When an O atom (neighbours Ga at 1.91 Å (which has 4 O), In at 2.15 Å (4 O), In at 2.23 Å (6 O), In at 2.30 Å (5 O); 2.61 Å from the defect) at an O vacancy with one H 2.6 Å away (charge -1; as H on metal; the missing O was bonded to 3 In and 1 Ga; the metals nearest to the vacant site are In at 1.7 Å, Ga at 2.2 Å, In at 2.2 Å, Ga at 2.5 Å and Ga at 3.5 Å) in In-Ga-O in the amorphous phase (In:Ga at. ratio 2:1) is calculated with r2SCAN ΔSCF (remark: not checked against measurements; a learned potential made the glass; metals trap two of the electrons, and in HSE06 such forms are almost never as stable as charge +1; without the cell's charged background, about 0.2 eV higher per unit of positive charge), the O 1s core-level binding energy shift relative to the O average in the defect-free film is 0.20 eV.
We ran G0W0@r2SCAN + r2SCAN+rVV10 relaxation energies on hydrogen substituting for arsenic in ordered AlSb₀.₅As₀.₅ (P4̄m2) (atomically ordered alloy) (remark: spin-orbit coupling matters here, and is left out; a charge may not be stable; not converged with the cell's size; not checked against measurements) and found that its (0/-1) CTL above the VBM is 1.49 eV.
We ran rev-vdW-DF2 on SiHCl2 adsorbed on Co/Si-terminated CoSi(100) precovered with 3.4 CO per nm² (1.17 nm² cell) (remark: this method missed its lab check on clean surfaces) and found that its formation energy taking HCl(g), SiH₄(g) and H₂(g) as reference states is -3.06 eV and its coverage-induced change in adsorption energy from the clean surface (positive if weaker) is 0.05 eV.
When platinum substituting for indium in cubic diindium trioxide (S₆-symmetric In site, q = +2, 1 unpaired electron(s), no free-carrier scattering, 1×10²⁰ cm⁻³) is calculated with HSE06 (partly with r2SCAN force constants) + T-matrix and Boltzmann transport (remark: the same calculation in r2SCAN missed its lab check on dopants that give free carriers; leaves out scattering by the defect's spin or reorientation), the lattice thermal conductivity at 300 K with defect scattering from the mass difference only is 11.9 W m⁻¹ K⁻¹.
We ran HSE06 ΔSCF on r2SCAN geometries on an O atom (neighbours Zn at 1.95 Å (which has 4 O), Zn at 1.96 Å (4 O), Zn at 2.01 Å (4 O), Zn at 2.07 Å (4 O)) in Ga-Zn-O in the amorphous phase (Ga:Zn at. ratio 1:5) (melt-quench model no. 6, without defects) (remark: not checked against measurements; a learned potential made the glass) and found that its O 1s core-level binding energy shift relative to the O average in the defect-free film is -0.09 eV.
When CH* ⟶ C* + H* on NiAl(100) with Al termination is calculated with harmonic transition-state theory on rev-vdW-DF2 (remark: this method missed its lab check on barriers), the log10 kf(200 °C) in s⁻¹ is -1.0, the log10 kf(300 °C) in s⁻¹ is 1.5, the log10 kf(400 °C) in s⁻¹ is 3.3 and the log10 of the site-normalized backward rate constant in s⁻¹ at unit coverages, 300 °C is -0.4.
We ran r2SCAN on HSE06 geometries on chlorine on a lattice site in elemental silicon (charge 0, spin 1/2, about C1 symmetry, nucleus: Si with 4 Si at 2.35 to 2.36 Å, 3.65 Å from the atom with the most spin) (remark: may be spin-contaminated; the isotropic part lacks core polarization) and found that its ²⁹Si isotropic hf coupling (Axx + Ayy + Azz)/3 is -32.2 MHz and its ²⁹Si anisotropic hyperfine parameter b (with A∥ = a + 2b) is -2.66 MHz.
When GaAlAs₂:Se (P-4m2, [Se] = 3.4×10²⁰ cm⁻³, 1.56% of As sites) (ordered alloy, periodic dopants in charge state q = 0, undoped lattice parameters from r2SCAN, w/o SOC) is calculated with TASK on r2SCAN geometries (remark: not checked against measurements), the free-electron density normalized to the dopant density (n/N_dop) is 1.